{"formula": "Pb2CdSn3S6", "sg": "C2/m, #12", "xc": "DFT-PBEsol", "remark": "doubtful: the gap is so narrow that the bands may be inverted", "mean electron mass [m_e]": 0.15}
{"formula": "Na2HgSiS3Te", "sg": "Cm, #8", "xc": "r2SCAN+D3(BJ)-ATM", "mean electron mass [m_e]": 0.23}
{"formula": "KNa2PO4", "sg": "I-42m", "xc": "HLE17", "mean electron mass [m_e]": 0.55}
{"formula": "sodium bismuth fluoride (NaBiF4)", "sg": "I41/amd, #141", "xc": "DFT-PBEsol", "mean electron mass [m_e]": 1.07}
{"formula": "ordered NaLiZnSe0.5S1.5", "sg": "Cm, #8", "xc": "DFT-HSE06", "mean electron mass [m_e]": 0.22}
{"formula": "Zn3InAlS6", "sg": "R3, #146", "xc": "DFT-PBEsol", "mean electron mass [m_e]": 0.22}
{"formula": "CsHgBiF6", "sg": "P3, #143", "xc": "DFT-r2SCAN", "mean electron mass [m_e]": 2.02}
{"formula": "Pb2ZnO2Br2", "sg": "C2/m, #12", "xc": "LDA+U", "mean electron mass [m_e]": 0.39}
{"formula": "Al3As2Sb", "sg": "Cmc21, #36", "xc": "DFT (LDA)", "mean electron mass [m_e]": 0.18}
{"formula": "Pb5S2Se3", "sg": "R3m", "xc": "TM", "mean electron mass [m_e]": 0.39}
{"formula": "CaMgSbH", "sg": "P4/nmm, #129", "xc": "LDA (VWN)", "remark": "doubtful: the gap is so narrow that the bands may be inverted", "mean electron mass [m_e]": 0.34}
{"formula": "SrMg2H6", "sg": "P4/mmm, #123", "xc": "DFT-r2SCAN", "mean electron mass [m_e]": 0.48}
{"formula": "CdSbCl", "sg": "P21/m", "xc": "rVV10", "mean electron mass [m_e]": 0.16}
{"formula": "K2AcSbTe4", "sg": "P2/m", "xc": "DFT-PBEsol", "remark": "doubtful", "mean electron mass [m_e]": 0.22}
{"formula": "Ca3PIBr2", "sg": "P4/mmm, #123", "xc": "rMS-RPBEl", "mean electron mass [m_e]": 0.41}
{"formula": "ScAl2N3", "sg": "Imm2, #44", "xc": "DFT-r2SCAN", "mean electron mass [m_e]": 0.52}
{"formula": "CsCu3Se2", "sg": "P-3m1, #164", "xc": "DFT-r2SCAN", "remark": "doubtful: two programs disagree under PBEsol", "mean electron mass [m_e]": 0.41}
{"formula": "LiVCoAl", "sg": "F-43m, #216", "xc": "vdW-DF-cx", "remark": "doubtful: the gap is so narrow that the bands may be inverted", "mean electron mass [m_e]": 0.49}
{"formula": "Sr3TiSn2O9", "sg": "P-3m1, #164", "xc": "AM05", "mean electron mass [m_e]": 0.54}
{"formula": "AuAlS2", "sg": "I-42d, #122", "xc": "WC", "mean electron mass [m_e]": 0.14}
{"formula": "barium metatantalate (BaTa2O6)", "sg": "Pbam, #55", "xc": "N12", "remark": "doubtful", "mean electron mass [m_e]": 1.27}
{"formula": "Ba3HfZrSnO9", "sg": "P3m1, #156", "xc": "mBJ", "mean electron mass [m_e]": 1.03}
{"formula": "In3BP4", "sg": "Pmm2", "xc": "DFT-r2SCAN", "mean electron mass [m_e]": 0.30}
{"formula": "GaAl5SbAs5", "sg": "P3m1", "xc": "HSEsol", "mean electron mass [m_e]": 0.14}